compound  symmetry  measured  functional  theoretical least direct gap [eV]
FeTaCl2F6  #83  -  r²SCAN+U  2.32
Tl3NbS4  #217  optical gap = 2.5 eV (optical transmittance edge)  HSE06  3.26
Rb2LiLaBr6  #225  -  HSE06  5.33
MgZnFe4O8  #160  -  r²SCAN+U  2.30
AgHg4O4F  #15  -  HSE06  2.06
BaTiF6  #132  -  HSE06  7.00
LiCrN2  #122  -  HSE06  0.63
FeSO4  #141  -  r²SCAN  1.20